{"formula": "Mg2Ga2O5", "sg": "C2/m", "xc": "G0W0 with the Wannier-Mott model (from r2SCAN)", "energy of the lowest direct exciton by G0W0 and the Bethe-Salpeter equation [eV]": 4.86}
{"formula": "LiNbMoO6", "sg": "R3", "xc": "r2SCAN", "electronic permittivity by r2SCAN": 5.22}
{"formula": "Ba2CdAs2", "sg": "Ibam", "xc": "r2SCAN+rVV10", "theoretical least direct gap [eV]": 1.10}
{"formula": "Cs2K8U5O20", "sg": "P-1", "case": "no spin", "xc": "r2SCAN+rVV10", "volume [Å³/atom]": 18.1}
{"formula": "SrBeBiH", "sg": "P3m1", "xc": "HSE06", "theoretical least direct gap [eV]": 2.48}
{"formula": "Lu2ZrS", "sg": "R-3m", "xc": "r2SCAN", "theoretical band gap [eV]": 0.00}
{"formula": "Pb2SnCl6", "sg": "Pnma", "xc": "r2SCAN+rVV10", "formation energy [eV/atom]": -1.38}
{"formula": "ZrNiSb", "sg": "P63mc", "xc": "r2SCAN", "net magnetic moment [μB/atom]": 0.00}
{"formula": "K2Sn2O3", "sg": "I213", "xc": "r2SCAN+rVV10", "hole mass in the heaviest direction [mₑ]": 0.25, "holes' distance to the next band at their edge [eV]": 2.32, "electrons' least distance to the next band, among the states near their edge [eV]": 0.00, "holes' least distance to the next band, among the states near their edge [eV]": 2.17}
{"formula": "Rb2PtSe2", "sg": "Immm", "xc": "r2SCAN+rVV10", "volume [Å³/atom]": 28.7}
{"formula": "Ge2As2Te2Se3", "sg": "P-3m1", "xc": "vdW-DF-cx", "volume [Å³/atom]": 24.1}
{"formula": "RbReO4", "sg": "I41/amd", "experimental value": "RbReO4 (H0_4, I41/a): density 4.99 g/cm³", "xc": "r2SCAN", "density [g/cm³]": 4.31, "energy above competing phases [meV/atom]": 30, "cohesive energy [eV/atom]": 5.30}
{"formula": "NaTaMoO6", "sg": "R3", "xc": "r2SCAN with independent particles and G0W0's gap, where absorption reaches 1 per μm", "photon energy at which absorption reaches 1 per μm [eV]": 3.83}
{"formula": "MgPtGe", "sg": "F-43m", "xc": "r2SCAN", "net magnetic moment [μB/atom]": 0.00}
{"formula": "RbCuZnI6", "sg": "P2", "xc": "r2SCAN+rVV10 with independent particles and HSE06's gap, where absorption reaches 1 per μm", "remark": "by direct transitions alone, 0.09 eV above the indirect gap", "photon energy at which absorption reaches 1 per μm [eV]": 1.66}
{"formula": "CrB-type NbB", "experimental value": "density 7.5 g/cm³", "xc": "r2SCAN", "density [g/cm³]": 7.54, "cohesive energy [eV/atom]": 7.16, "states at Fermi level [per eV per atom]": 0.233}